Computed values

rev-vdW-DF2 gives the band of the symmetric C-H stretch of CH3 bonded to Si (one mode per cell) at the reacting site after the step SiH3CH3(g) → SiH2CH3* + H* (at two bonded surface atoms (bare Si and bare Si)) on otherwise H-covered Si(110) (1.3 nm² cell) (remark: not checked against measurements; the product may have lower forms) a per-cell infrared absorption intensity for light polarized normal to the surface of 2.2 km/mol.
ωB97M-V/SMD//B3LYP-D4 gives the reaction in water in which HF, acting with HCl, cleaves the Si–O bond of a Si(OH)₃-OSiH₃ cluster used to model SiO₂ (reactants plus 3 explicit H2O, preformed etchant complex conc. 1 M, associative mechanism) (remark: this method missed its lab check) a ΔG‡ at 25 °C (maximum rise in G from the reactants or any prior minimum) of 57.0 kJ mol⁻¹ and a per-bond log10 TST rate (rate in s⁻¹) for 1 M preassociated etchant at T = 25 °C of 2.8.